Calculated properties

crystal	space group	system	functional	remark	specific surface energy [J m-2]
VRe2O9	Cmc21	(010) surface	r2SCAN+rVV10	-	0.27
Ca3CoRhO6	No. 167	(10-11) surface plane	r2SCAN	-	1.19
MgCdSe2	P-4m2	(113) surface	r2SCAN+rVV10	-	0.68
CaSc2Te4	P2/m	(110) surface	r2SCAN+rVV10	-	0.58
MnCoCuGe2	No. 51	(001) surface plane	r2SCAN	-	1.29
YMgCo2Ni2	No. 44	(211) surface plane	r2SCAN	-	1.73
Ti2Sn3O10	P21	(010) surface	r2SCAN	-	1.28
KTlSiSe3	No. 12	(20-1) surface plane	r2SCAN	-	0.17
Zr2Zn	No. 139	(107) surface plane	r2SCAN	-	1.77
beta-Ti3Au	-	(221) surface plane	PBEsol	-	2.43
As16S17	P1	(01-2) surface	r2SCAN+rVV10	-	0.15
GdCo2B6	No. 71	(130) surface plane	r2SCAN	-	2.12
cubic Sr2Si	Fm-3m	(111) surface	r2SCAN	-	0.45
MnCo2Ga3	No. 123	(102) surface plane	r2SCAN	-	1.58
Si2(CN2)N2	No. 41	(111) surface plane	r2SCAN	may be polar	1.72
FeBi2	No. 140	(100) surface plane	r2SCAN	-	0.11
BaCuSn2	No. 63	(110) surface plane	r2SCAN	-	0.60
W2Al	No. 136	(210) surface plane	r2SCAN	-	2.86
KZn2(HPO4)(PO4)	No. 2	(01-1) surface plane	r2SCAN	perhaps lowered by a distortion	0.45
Zr5HgPb3	P63/mcm	(0001) surface	r2SCAN	-	1.37
antimony sesquioxide	No. 56	(110) surface plane	r2SCAN	-	0.12
Zr3TiO	No. 221	(111) surface plane	r2SCAN	-	1.87
ScPdGa	Pnma	(210) surface	r2SCAN	-	1.35
BiCo2O6	No. 162	(10-11) surface plane	r2SCAN	-	0.88
Au2ZrAl	No. 59	(210) surface plane	r2SCAN	-	1.26
ordered CuGa0.5Al0.5S2	No. 82	(101) surface plane	r2SCAN	-	0.57
kagome Fe3Sn2	No. 166	(0001) surface plane	r2SCAN+rVV10	-	1.18
MgPt2Si2	No. 129	(110) surface plane	r2SCAN	perhaps lowered by a distortion	0.91
Ga2BiSb	I-42d	(110) surface	r2SCAN+rVV10	-	0.60
CaPdBi	No. 62	(210) surface plane	r2SCAN	-	0.74
Cd2Ge2Sb3N	No. 5	(100) surface plane	r2SCAN	-	0.45
Fe4CoAl	No. 156	(20-21) surface plane	r2SCAN	-	2.56